Calculated properties

Compound, Space group, System, Functional, Remark, Resonant phonon-scattering frequency [THz]
4H-silicon carbide, -, "In-on-C substitution, 4H polytype, hexagonal carbon site, q = +2, 3 unpaired spins", r2SCAN + T-matrix, not checked against measurements; the defect's scattering is probably a little low; a weak resonance can come from the cell's size; leaves out scattering by the defect's spin or reorientation, 3.0
zinc-blende GaAs, F-43m, "interstitial Zn, charge +2", r2SCAN + T-matrix, not checked against measurements; the defect's scattering is probably a little low; a weak resonance can come from the cell's size, 3.6
wurtzite aluminum nitride, "P6₃mc, no. 186", "Pd-on-Al substitution, neutral charge state, spin magnetic moment 3 μB", HSE06 (partly with r2SCAN force constants) + T-matrix, not checked against measurements; leaves out scattering by the defect's spin or reorientation, 3.4
MgO, Fm-3m, "Hf on Mg's site, charge +2", PBEsol (partly with r2SCAN force constants) + T-matrix, not checked against measurements; the defect's scattering is probably a little low; a weak resonance can come from the cell's size, 3.7